Within r2SCAN, Li3Np3RuS8 in R-3m is found to have a net spin moment of 0.67 μB per atom.
Cu2(NO3)4·5H2O in C2/c was studied in r2SCAN+U+rVV10, where its net spin moment equals 0.00 μB per atom.
Cr<sub>2</sub>MnFeN in P4/mmm was studied in r2SCAN, where its net spin moment equals 0.17 μB per atom.
Within r2SCAN+rVV10, NaTl3Pa2S6 in C2/m is found to have a net spin moment of 0.00 μB per atom.
Within r2SCAN, MnCo<sub>2</sub>InC in P4/mmm is found to have a net spin moment of 0.00 μB per atom.
Fe<sub>3</sub>RuRh<sub>6</sub> in P2<sub>1</sub>/m was studied in r2SCAN, where its net spin moment equals 0.00 μB per atom.
Fe<sub>2</sub>Pd<sub>6</sub>Au in C2/m was studied in r2SCAN, where its net spin moment equals 0.94 μB per atom.
MnF<sub>2</sub>·2H<sub>2</sub>O in C2/m was studied in r2SCAN+U+rVV10, where its net spin moment equals 0.00 μB per atom.
RbMgRuCl<sub>6</sub> in P312 was studied in r2SCAN+rVV10, where its net spin moment equals 0.00 μB per atom.
Within r2SCAN+U+rVV10, KNa2CrBr6 in R3 is found to have a net spin moment of 0.30 μB per atom.
Within r2SCAN+rVV10, Ba2RhPtN in P4/mmm is found to have a net spin moment of 0.00 μB per atom.
Within r2SCAN, Ti<sub>9</sub>W<sub>4</sub>Co in P6<sub>3</sub>/mmc is found to have a net spin moment of 0.00 μB per atom.
Fe<sub>2</sub>RhCu in Cmmm was studied in r2SCAN, where its net spin moment equals 1.72 μB per atom.
GdPaO<sub>4</sub> in R-3m was studied in r2SCAN, where its net spin moment equals 0.00 μB per atom.
Within r2SCAN, Y<sub>10</sub>In<sub>3</sub>As<sub>3</sub> in P-62m is found to have a net spin moment of 0.10 μB per atom.
Within r2SCAN, ScNi3 in R-3m is found to have a net spin moment of 0.17 μB per atom.
Within r2SCAN, Ba<sub>5</sub>Rh<sub>2</sub>O<sub>9</sub> in P321 is found to have a net spin moment of 0.12 μB per atom.
Within r2SCAN+U, Ca<sub>2</sub>FeIrO<sub>6</sub> in C2/m is found to have a net spin moment of 0.70 μB per atom.
Within r2SCAN, La<sub>4</sub>InAl in C2/m is found to have a net spin moment of 0.00 μB per atom.
Sr<sub>8</sub>Ni in Fm-3m was studied in r2SCAN, where its net spin moment equals 0.11 μB per atom.
Within r2SCAN, HfFe4Zn8 in I4/mmm is found to have a net spin moment of 0.00 μB per atom.
Within r2SCAN, CrIr in Cmmm is found to have a net spin moment of 0.00 μB per atom.
ZnFeSi<sub>2</sub>O<sub>6</sub> in C2/c was studied in r2SCAN+U, where its net spin moment equals 0.00 μB per atom.
Zr<sub>3</sub>PtAl<sub>3</sub>Si<sub>2</sub> in P-62m was studied in r2SCAN, where its net spin moment equals 0.12 μB per atom.